According to PET-MAD-S 1.6 (machine-learned potential), monoclinic ordered NaSn0.5Ge0.5F2Br in Pm (remark: doubtful: the cell and its end members may not have kept one structure) has an alloy formation enthalpy from the P21/m parent compounds NaSnF2Br and NaGeF2Br of 1.602 meV atom⁻¹.